DFT results

When the rubidium gold zirconium selenide Rb₂Au₂ZrSe₄ (#21) is calculated with HSE06, the calculated smallest direct band-gap energy E_g,dir is 1.93 eV, the calculated E_g (with SOC) is 1.75 eV and the calculated SOC-corrected minimum direct gap is 1.88 eV. When ZnSnSi₄O₁₀ (#130) is calculated with HSE06, the calculated smallest direct band-gap energy E_g,dir is 4.18 eV, the calculated E_g (with SOC) is 4.15 eV and the calculated SOC-corrected minimum direct gap is 4.15 eV. We ran r²SCAN on Li₂PbGeO₄ (#31) and found that its calculated smallest direct band-gap energy E_g,dir is 3.71 eV and its calculated E_g (with SOC) is 3.37 eV. When the hafnium titanium palladium antimonide Hf₂TiPd₄Sb₄ (#121) is calculated with HSE06, the calculated smallest direct band-gap energy E_g,dir is 1.07 eV, the calculated E_g (with SOC) is 0.84 eV and the calculated SOC-corrected minimum direct gap is 1.04 eV. When CsSrP (P4/nmm) is calculated with HSE06, the calculated smallest direct band-gap energy E_g,dir is 2.12 eV and the calculated E_g (with SOC) is 1.97 eV. We ran HSE06 on SrHf₄(AsO₄)₆ (#148) and found that its calculated smallest direct band-gap energy E_g,dir is 6.48 eV, its calculated E_g (with SOC) is 6.48 eV and its calculated SOC-corrected minimum direct gap is 6.48 eV. When potassium auride oxide (#221) is calculated with HSE06, the calculated smallest direct band-gap energy E_g,dir is 1.52 eV, the calculated E_g (with SOC) is 1.38 eV and the calculated SOC-corrected minimum direct gap is 1.45 eV. When the yttrium gold fluoride Y₂Au₅F₂₁ (#13) is calculated with r²SCAN, the calculated smallest direct band-gap energy E_g,dir is 2.47 eV and the calculated E_g (with SOC) is 2.33 eV. We ran HSE06 on the cesium yttrium neptunium selenide Cs₂Y₂NpSe₆ (#12) and found that its calculated smallest direct band-gap energy E_g,dir is 2.58 eV. We ran r2SCAN+U on the zirconium vanadium oxide ZrVO₄ (#65) and found that its calculated smallest direct band-gap energy E_g,dir is 1.24 eV. We ran HSE06 on the barium mercury fluoride BaHg₂F₈ (#5) and found that its calculated smallest direct band-gap energy E_g,dir is 2.32 eV and its calculated E_g (with SOC) is 2.20 eV. When the potassium yttrium titanium sulfide K₃Y₃TiS₈ (#166) is calculated with HSE06, the calculated smallest direct band-gap energy E_g,dir is 2.27 eV and the calculated E_g (with SOC) is 2.24 eV. We ran HSE06 on the thallium cerium scandium telluride Tl₂CeScTe₄ (#10) and found that its calculated smallest direct band-gap energy E_g,dir is 0.94 eV. When Rb₂ReClF₅ (#107) is calculated with r²SCAN, the calculated smallest direct band-gap energy E_g,dir is 2.47 eV and the calculated E_g (with SOC) is 2.18 eV. We ran r2SCAN+rVV10 on the thallium bismuth scandium sulfide Tl₃Bi₂ScS₆ (#12) and found that its calculated smallest direct band-gap energy E_g,dir is 1.51 eV and its calculated E_g (with SOC) is 0.75 eV. When the aluminum chromium oxide Al₃CrO₆ (#7) is calculated with HSE06, the calculated smallest direct band-gap energy E_g,dir is 5.30 eV.